GGA-PBEsol predicts that a sheet of VNbTe4 has a work function of 5.04 eV.

r2SCAN+rVV10 predicts that a sheet of VPS4 has a work function of 5.11 eV.

LDA predicts that a sheet of GeIn2Te4 (+1.5% biaxial strain in its plane) has a work function of 5.43 eV.

GGA-PBE gives a sheet of WS2 (biaxial in-plane strain ε = +1%) a work function of 5.67 eV.

optB86b-vdW gives a sheet of HfSnSe4 (-2% uniaxial strain along the shortest lattice vector) a work function of 5.86 eV.

GGA-PBE gives a sheet of VSe2 (+3% uniaxial strain along a shortest lattice vector, other dimensions held) a work function of 5.04 eV.

HSE predicts that a sheet of MoSnSe4 (remark: doubtful: this k-mesh is coarse for a metal) has a work function of 5.33 eV.

RPBE gives a sheet of Mo2Se2TeS (biaxial in-plane strain ε = +3%) a work function of 5.01 eV.

GGA-PBE gives a sheet of GeSe2 a work function of 5.64 eV.

GGA-PBEsol predicts that a sheet of TiGePTe2 (remark: doubtful) has a work function of 4.92 eV.

rSCAN gives a sheet of ordered NiSe0.5Te0.5 (+2.4% uniaxial strain along the shortest lattice vector) (remark: doubtful) a work function of 5.08 eV.

GGA-PBEsol gives a sheet of TiZrPTe2 a work function of 5.03 eV.

GGA-PBEsol gives a sheet of Hg2Ga2SSe3 (constrained to the In2Ga2SSe3 lattice) (remark: doubtful) a work function of 6.13 eV.

GGA-PBEsol gives a sheet of VOBr a work function of 4.93 eV.

PBE+D2 predicts that a sheet of In2Te3 (biaxial in-plane strain ε = -1%) has a work function of 5.20 eV.

GGA-PBE predicts that a sheet of HfNbSe2Te2 (remark: doubtful) has a work function of 4.50 eV.

GGA-PBE predicts that a sheet of Fe2PbGeI2 has a work function of 4.21 eV.

GGA-PBE predicts that a sheet of MoTe2 has a work function of 4.49 eV.

WC predicts that a sheet of TiMoSeTe3 (on the lattice of WMoSeTe3) (remark: doubtful) has a work function of 5.03 eV.

r²SCAN predicts that a sheet of HfTaSe4 (uniaxially strained in-plane by +2%, normal to a shortest lattice vector) has a work function of 4.95 eV.

optB86b-vdW predicts that a sheet of HfPtS2Te2 (uniaxially strained in-plane by +3%, normal to a shortest lattice vector, remaining dimensions unchanged) (remark: doubtful) has a work function of 4.71 eV.

LDA predicts that a sheet of ordered VS1.5Se0.5 (constrained to the Sn2S3Se lattice) (remark: doubtful) has a work function of 5.77 eV.

GGA-PBEsol predicts that a sheet of Ge2WCrTe6 has a work function of 4.57 eV.

LDA predicts that a sheet of Zr2VWSe8 (on the lattice of Zr2VWS8) has a work function of 5.23 eV.